r²SCAN predicts that O vacancy decorated with 2 F atoms near the amorphous HfO2/amorphous InGa3Zn2O8 interface (1.0 Å into the amorphous HfO2 from interface 1) (remark: one site in one model; one charge is only metastable; the glass itself may hold the carrier; involves a charge at which the stack's own anions bond to each other; the same calculation in HSE06 missed its lab check) has an Et − Ev (+2/0), a-InGa3Zn2O8 of 0.12 eV.